Calculated properties

crystal  functional  remark  result
glassy Ge13Sb54Te33 (at.%)  r2SCAN+rVV10  a learned potential made the glass; this method failed its lab check; its conductivities tend to be low  Allen-Feldman thermal conductivity (600 K) 0.163 W/(m K)
glassy (Al2O3)0.55(MgO)0.45  r2SCAN+rVV10  a learned potential made the glass; this method failed its lab check; its conductivities tend to be low  Allen-Feldman thermal conductivity (100 K) 0.596 W/(m K); Allen-Feldman thermal conductivity (150 K) 0.944 W/(m K); Allen-Feldman thermal conductivity (200 K) 1.21 W/(m K); Allen-Feldman thermal conductivity (250 K) 1.39 W/(m K); Allen-Feldman thermal conductivity (400 K) 1.70 W/(m K); Allen-Feldman thermal conductivity (500 K) 1.80 W/(m K)
glassy Al0.56Lu0.33Si0.11O0.622N0.622  r2SCAN+rVV10  a learned potential made the glass; this method failed its lab check; its conductivities tend to be low  Allen-Feldman thermal conductivity (600 K) 1.00 W/(m K)
glassy (SiO2)0.667(Na2O)0.233(Li2O)0.1  r2SCAN+rVV10  a learned potential made the glass; this method failed its lab check; its conductivities tend to be low  Allen-Feldman thermal conductivity (100 K) 0.418 W/(m K); Allen-Feldman thermal conductivity (150 K) 0.562 W/(m K); Allen-Feldman thermal conductivity (200 K) 0.658 W/(m K); Allen-Feldman thermal conductivity (250 K) 0.724 W/(m K); Allen-Feldman thermal conductivity (400 K) 0.838 W/(m K); Allen-Feldman thermal conductivity (500 K) 0.879 W/(m K)
glassy (HfO2)0.71(Sc2O3)0.29  r2SCAN+rVV10  a learned potential made the glass; this method failed its lab check; its conductivities tend to be low  Allen-Feldman thermal conductivity (100 K) 0.428 W/(m K); Allen-Feldman thermal conductivity (150 K) 0.616 W/(m K); Allen-Feldman thermal conductivity (200 K) 0.757 W/(m K); Allen-Feldman thermal conductivity (250 K) 0.856 W/(m K); Allen-Feldman thermal conductivity (400 K) 1.01 W/(m K); Allen-Feldman thermal conductivity (500 K) 1.06 W/(m K)
glassy (SnO2)0.74(Ga2O3)0.156(ZnO)0.104  r2SCAN+rVV10  a learned potential made the glass; this method failed its lab check; its conductivities tend to be low  Allen-Feldman thermal conductivity (600 K) 0.961 W/(m K)
amorphous Ta50Nb35La15 oxide  r2SCAN+rVV10  a learned potential made the glass; this method failed its lab check; its conductivities tend to be low  Allen-Feldman thermal conductivity (600 K) 0.772 W/(m K)
amorphous Ge36Sb32Te32  r2SCAN+rVV10  a learned potential made the glass; this method failed its lab check; its conductivities tend to be low  Allen-Feldman thermal conductivity (600 K) 0.161 W/(m K)